Calculated properties

r2SCAN+rVV10 run on mixed H/I-terminated Si(110), made from the one-H-per-top-Si-atom surface by replacing 4.8 H per nm² with I, removal of one surface atom as SiI2(g), 1.25 nm^2 surface supercell (remark: not checked against measurements; an upper bound) finished: energy cost of removal at the easiest site found, with any ligands abstracted from the surface = 4.58 eV
RPBE//r2SCAN+rVV10 run on Ge(100)-(2×1), with one H on each dimer atom, after replacing 0.8 H per nm² by Br, removal of one surface atom as GeBr(g), 1.28 nm² cell (remark: not checked against measurements; an upper bound) finished: energy cost of removal at the easiest site found, with any ligands abstracted from the surface = 3.81 eV
HSE06//r2SCAN+rVV10 run on diamond(100)-(2×1), with one H on each dimer atom, after replacing 11.9 H per nm² by Br, removal of one surface atom as CBr2(g), 1.01 nm^2 surface supercell (remark: not checked against measurements; a rebuilt layer, which a real surface needn't reach; an upper bound) finished: energy cost of removal at the easiest site found, with any ligands abstracted from the surface = 5.53 eV
rev-vdW-DF2//r2SCAN+rVV10 run on TiO₂-terminated tetragonal SrTiO₃(001), initially clean, with 9.9 HF nm⁻² adsorbed, removal of one surface atom as H2O(g), 1.21 nm^2 surface supercell (remark: not checked against measurements; a rebuilt layer, which a real surface needn't reach; an upper bound) finished: energy cost of removal at the easiest site found, with any ligands abstracted from the surface = 0.49 eV